DFT results

Compound, Symmetry, Method, Remark, Energy relative to the Cm structure [meV/atom]
HfO6Pb2Zr, P4mm, RPBE, doubtful: it includes the strain energy of another functional's geometry, 8.51